First-principles data

Task: estimate the SevenNet-0 (machine-learned potential) result for ordered LaSb0.8As0.2 (Immm).
Answer: bulk elastic modulus 51 GPa